Calculated properties

Calculations on Sc<sub>2</sub>HfO<sub>5</sub> (C2/c) (on the lattice of Lu2HfO5) with r2SCAN+D3(BJ)-ATM yield a relative permittivity ε<sub>r</sub> (electronic contribution, averaged over directions) of 4.250 and a direction-averaged n(0) of 2.062.
With r2SCAN+D3(BJ), we obtain for Ba<sub>2</sub>SrAs<sub>2</sub>O<sub>8</sub> (R-3m) a relative permittivity ε<sub>r</sub> (electronic contribution, averaged over directions) of 3.250, a direction-averaged n(0) of 1.803 and an extraordinary minus ordinary refractive index of 0.026.
Calculations on SrPbWO<sub>6</sub> (P312) with r²SCAN yield a relative permittivity ε<sub>r</sub> (electronic contribution, averaged over directions) of 4.653 and a direction-averaged n(0) of 2.157.
Calculations on CaBiAsO6 (P312) with GGA-PBEsol yield a relative permittivity ε<sub>r</sub> (electronic contribution, averaged over directions) of 4.371, a direction-averaged n(0) of 2.091 and an extraordinary minus ordinary refractive index of -0.360.
Calculations on MgZn2STeSe (#5) with r²SCAN yield a relative permittivity ε<sub>r</sub> (electronic contribution, averaged over directions) of 5.821 and a direction-averaged n(0) of 2.413.
With GGA-PBEsol, we obtain for Be<sub>3</sub>Zn<sub>3</sub>Te<sub>4</sub>Se<sub>2</sub> (P1) (remark: doubtful: it relaxed to a cell whose proportions differ from the given one's by over 8%) a relative permittivity ε<sub>r</sub> (electronic contribution, averaged over directions) of 7.829 and a direction-averaged n(0) of 2.798.
Calculations on CaCdZn<sub>2</sub>S<sub>4</sub> (Amm2) (-0.75% uniaxial strain along [100]) with r2SCAN+D4 yield a relative permittivity ε<sub>r</sub> (electronic contribution, averaged over directions) of 5.019 and a direction-averaged n(0) of 2.240.
With r2SCAN+D3(BJ)-ATM, we obtain for YLuTi<sub>2</sub>N<sub>2</sub>O<sub>4</sub> (C2) a relative permittivity ε<sub>r</sub> (electronic contribution, averaged over directions) of 7.093 and a direction-averaged n(0) of 2.663.
With EV93, we obtain for ScAlPAs (P3m1) a relative permittivity ε<sub>r</sub> (electronic contribution, averaged over directions) of 8.381 and a direction-averaged n(0) of 2.895.
Measurements on KCN (Fm-3m) find a refractive index of 1.41 (single crystal, at 589 nm, 298 K). With GGA-PBEsol, we obtain for potassium cyanide (Pnma) a relative permittivity ε<sub>r</sub> (electronic contribution, averaged over directions) of 1.589 and a direction-averaged n(0) of 1.260.
In the lab, unstrained AlSb (F-43m) shows a refractive index of 3.2 (optical region). In the lab, unstrained AlSb (cubic, F-43m) shows an electronic permittivity of 10.2. With GGA-PBEsol, we obtain for B3 aluminium antimonide (+1.5% biaxial strain in the (110) plane) (remark: doubtful) a relative permittivity ε<sub>r</sub> (electronic contribution, averaged over directions) of 12.29 and a direction-averaged n(0) of 3.506.
Calculations on ZnCdTe<sub>2</sub> (Pmc2<sub>1</sub>) with GGA-PBEsol (remark: doubtful: two programs disagree under PBEsol) yield a relative permittivity ε<sub>r</sub> (electronic contribution, averaged over directions) of 9.342 and a direction-averaged n(0) of 3.056.
With r²SCAN, we obtain for Ba3SiSe3SO (Cm) a relative permittivity ε<sub>r</sub> (electronic contribution, averaged over directions) of 4.580 and a direction-averaged n(0) of 2.140.
With GGA-PBEsol, we obtain for Na<sub>3</sub>Sr<sub>3</sub>AsSb<sub>2</sub> (P-62m) (at 3 GPa) (remark: doubtful) a relative permittivity ε<sub>r</sub> (electronic contribution, averaged over directions) of 9.312 and a direction-averaged n(0) of 3.052.
With r2SCAN+D3(BJ)-ATM, we obtain for Ba<sub>3</sub>MoO<sub>6</sub> (C2/m) (-0.75% biaxial strain in the (001) plane) a relative permittivity ε<sub>r</sub> (electronic contribution, averaged over directions) of 4.477 and a direction-averaged n(0) of 2.116.
When MgO (Fm-3m) is measured, the electronic permittivity is 2.95 (NaCl type, infrared reflectivity oscillator fit) and the refractive index is 1.74 (periclase, visible light). With DFT-LDA, we obtain for MgO (Fm-3m) a relative permittivity ε<sub>r</sub> (electronic contribution, averaged over directions) of 3.098, a direction-averaged n(0) of 1.760 and an extraordinary minus ordinary refractive index of 0.000.